Simulation summary

At the r2SCAN level, YNiAl4 (Pmma) shows an intraband plasma frequency of 3.29 eV, a root-mean-square Fermi velocity of 3.96 ×10⁵ m/s, a resistivity–mean free path product (ρλ) of 19.7 ×10⁻¹⁶ Ω m², a plasma frequency along the direction where it is lowest of 2.99 eV, a maximum plasma frequency of 3.47 eV and a product of resistivity and electron mean free path along the most favourable axis of 17.1 ×10⁻¹⁶ Ω m².